DFT results

Task: estimate the DFT-PBEsol result for Co at the Σ5 (001) twist grain boundary in fcc Cu (substituting for Cu, 3.13 solute atoms per nm²).
Answer: Co impurity moment 1.52 μB